Calculated properties

Within r²SCAN+rVV10, the etch step (*Ge)2(*SiF)GeF → (*Ge)2GeF2 + *Si (F moving from its neighbour; once the site has reacted with 1 F2) on Si0.5Ge0.5(100) p(2×2), clean, with buckled (asymmetric) dimers (1.22 nm² cell) (remark: one random arrangement of the alloy) is found to have a new Ge-F bond length in the product of 1.83 Å.